First-principles data

At the LDA level, BaInGaO₄ in #74 (remark: doubtful: it includes the strain energy of another functional's geometry) shows a formation energy referenced to the Fd-3m phases of BaIn₂O₄ and BaGa₂O₄ of -2.902 meV per atom.